{"compound": "orthorhombic RhRuNiV", "space_group": "Pmmm", "method": "r2SCAN meta-GGA", "field gradient Vzz (V) [×10²¹ V/m²]": -0.99, "field gradient's asymmetry (V)": 0.69, "quadrupole coupling size (V) [MHz]": 1.24, "highest NQR line (V) [MHz]": 0.252, "field gradient Vzz (Ni) [×10²¹ V/m²]": 0.52, "field gradient's asymmetry (Ni)": 0.28}
{"compound": "RbAuNpS3", "space_group": "Cmcm", "method": "r²SCAN+rVV10", "field gradient Vzz (Rb) [×10²¹ V/m²]": 2.81, "field gradient's asymmetry (Rb)": 0.60, "quadrupole coupling size (Rb) [MHz]": 9.06, "highest NQR line (Rb) [MHz]": 4.79}